TaC in Fm-3m, No. 225, Sb interstitial (Sb_i) by RPBE on r2SCAN geometries (remark: not checked against measurements; it pushes an atom of C off its site) → heat of solution of Sb from bulk antimony 12.83 eV
added Sb atom in a-Ta39Al14N47, relaxed from the largest voids, site-averaged by DFT (r2SCAN) (remark: not checked against measurements; a learned potential made the glass) → insertion energy relative to bulk Sb 2.57 eV
Nb2N in P-31m, In on N's site, the lowest of the inequivalent sites by optB86b-vdW on r2SCAN geometries (remark: not checked against measurements) → heat of solution of indium (references: bulk In, N2) 9.53 eV
NbN in P-6m2, No. 187, substitutional Bi impurity at the N site (Bi_N), element-rich limits at μi = μi(pure element) or where a vacancy formation energy reaches zero, other compounds neglected by optB86b-vdW on r2SCAN geometries (remark: not checked against measurements) → solution energy of Bi under Nb-rich conditions, relative to bulk Bi 9.82 eV, solution energy of Bi under N-rich conditions, relative to bulk Bi 12.49 eV
an extra Ta atom in amorphous Hf41Si11N48, relaxed from the largest voids, mean over sites by DFT (r2SCAN) (remark: not checked against measurements; a learned potential made the glass) → insertion energy relative to bulk Ta 0.92 eV
IrSi in Pnma, Pt on Si's site by DFT (r2SCAN) (remark: not checked against measurements) → solution energy of Pt relative to bulk Pt and bulk Si 3.00 eV
Nb4N3 in I4/mmm, Ta on Nb's site, the lowest of the inequivalent sites, rich limits set by the pure elements or spontaneous vacancies, ignoring other compounds by PBEsol on r2SCAN geometries (remark: not checked against measurements) → solution energy of Ta under Nb-rich conditions, relative to bulk Ta 0.07 eV, solution energy of Ta under N-rich conditions, relative to bulk Ta -1.97 eV
Mo2N in I4_1/amd, No. 141, Cr interstitial (Cr_i) by PBEsol on r2SCAN geometries (remark: not checked against measurements; the host's order may not be its lowest; the perfect host can distort, which makes this less sure) → heat of solution of Cr from bulk chromium 4.71 eV
Ti3SiC2 in P63/mmc, Ag on C's site by DFT (r2SCAN) (remark: not checked against measurements) → Ag impurity formation energy, referenced to bulk Ag and diamond 6.62 eV
WC in P-6m2, N trapped at a vacancy of C, N next to 6 W and 2 C, including the vacancy's formation, N taken from NH3 with release of H2, removed C referred to the pure element by RPBE on rescaled r2SCAN geometries (remark: not checked against measurements) → solution energy E_sol excluding zero-point energy 0.26 eV, E_sol incl. r2SCAN ZPE -0.15 eV
amorphous SiO2 of ordinary density, built by bond switching, one HF molecule, at one cell's lowest site, centred 2.64 Å from the nearest atom of the undisturbed glass, closest contact H to O 1.75 Å by r2SCAN on r2SCAN+rVV10 geometries (remark: not checked against measurements; the glass is a bond-switching model) → insertion energy (from the gas phase, negative when bound) -0.36 eV
RuTi in Pm-3m, No. 221, F interstitial (F_i), most favorable position, F surrounded by 2 Ru and 4 Ti atoms, with respect to F in gaseous F2 by DFT (r2SCAN) (remark: not checked against measurements) → solution energy E_sol excluding zero-point energy 0.62 eV, E_sol (with ZPE) 0.64 eV
Ti2CN in I4_1/amd, No. 141, Ni interstitial (Ni_i), ordered alloy by optB86b-vdW on r2SCAN geometries (remark: not checked against measurements) → heat of solution of Ni from bulk nickel 5.23 eV
TaN in P-62m, No. 189, substitutional Fe impurity at the Ta site (Fe_Ta), lowest-energy inequivalent site by DFT (r2SCAN) (remark: not checked against measurements; may not be converged with the cell's size) → solution energy of Fe relative to bulk Fe and bulk Ta 2.39 eV
NbSi2 in P6_222, No. 180, substitutional Mo impurity at the Si site (Mo_Si), element-rich limits at μi = μi(pure element) or where a vacancy formation energy reaches zero, other compounds neglected by optB86b-vdW on r2SCAN geometries (remark: not checked against measurements) → solution energy of Mo under Nb-rich conditions, relative to bulk Mo 1.59 eV, solution energy of Mo under Si-rich conditions, relative to bulk Mo 2.38 eV
HfC in Fm-3m, No. 225, substitutional Pt impurity at the Hf site (Pt_Hf), element-rich limits at μi = μi(pure element) or where a vacancy formation energy reaches zero, other compounds neglected by DFT (r2SCAN) (remark: not checked against measurements) → solution energy of Pt under Hf-rich conditions, relative to bulk Pt 4.40 eV, solution energy of Pt under C-rich conditions, relative to bulk Pt 2.96 eV
MoSi2 in I4/mmm, No. 139, Fe interstitial (Fe_i) by RPBE on r2SCAN geometries (remark: not checked against measurements; may not be converged with the cell's size) → heat of solution of Fe from bulk iron 3.29 eV
single Mn impurity in porous organosilicate glass (SiCOH) with methyl groups numbering two-thirds of the Si atoms, defect charge +2, EF at mid-gap, mean over cells (lowest-energy site in each) by r2SCAN+rVV10 on r2SCAN geometries (remark: not checked against measurements; the glass is a bond-switching model) → insertion energy relative to bulk Mn 2.75 eV, E_sol vs. isolated Mn atom -0.71 eV
Ta in Im-3m, No. 229, S interstitial (S_i), energetically preferred site, S with 6 neighboring Ta, referenced to S2 gas by DFT (r2SCAN) (remark: not checked against measurements) → solution energy E_sol excluding zero-point energy -1.04 eV, E_sol (with ZPE) -0.98 eV
NbB2 in P6/mmm, No. 191, F interstitial (F_i), preferred site, F with 1 B nearest neighbors, HF as F source and H2 as by-product by DFT (r2SCAN) (remark: not checked against measurements; the real crystal is probably full of vacancies, unlike this ideal one) → solution energy E_sol excluding zero-point energy 6.12 eV, E_sol (with ZPE) 6.09 eV
added Zn atom in a-MgSiO3, defect charge +1, EF at mid-gap, mean over cells (lowest-energy site in each) by r2SCAN+rVV10 on r2SCAN geometries (remark: not checked against measurements; a learned potential made the glass) → insertion energy relative to bulk Zn 0.58 eV, E_sol vs. isolated Zn atom -1.10 eV
MoC in P-6m2, No. 187, substitutional Mn impurity at the Mo site (Mn_Mo) by RPBE on r2SCAN geometries (remark: not checked against measurements) → solution energy of Mn relative to bulk Mn and bulk Mo 0.98 eV
NbC in Fm-3m, No. 225, substitutional Rh impurity at the Nb site (Rh_Nb) by DFT (r2SCAN) (remark: not checked against measurements) → solution energy of Rh relative to bulk Rh and bulk Nb 3.60 eV
Mo3Si in Pm-3n, No. 223, substitutional vanadium impurity at the Si site, element-rich limits at μi = μi(pure element) or where a vacancy formation energy reaches zero, other compounds neglected by DFT (r2SCAN) (remark: not checked against measurements) → solution energy of V under Mo-rich conditions, relative to bulk V 0.19 eV, solution energy of V under Si-rich conditions, relative to bulk V 1.51 eV